{"compound": "hexagonal GaN", "system": "platinum dopant on a gallium site, charge -1, spin 1, about C3v symmetry, nucleus: Ga with 4 N at 1.91 to 1.97 Å, 3.18 Å from the atom with the most spin, mean of 6 alike", "method": "PBEsol on HSE06 geometries", "e²qQ/h for ⁶⁹Ga [MHz]": -11.5, "N↑ − N↓ in the atom's Voronoi cell [electrons]": 0.012}
{"compound": "beta-Ga2O3", "system": "native gallium interstitial neighboring a magnesium dopant on a gallium site, charge +1, spin 1/2, on the Ga site with 6 O at a mean 2.00 Å, about C1 symmetry, nucleus: Ga with 4 O at 1.82 to 2.21 Å and 1 Ga at 2.48 Å, part of the defect and with the most spin", "method": "PBEsol on HSE06 geometries", "remark": "this charge is never the stable one", "e²qQ/h for ⁶⁹Ga [MHz]": -24.6, "N↑ − N↓ in the atom's Voronoi cell [electrons]": 0.226}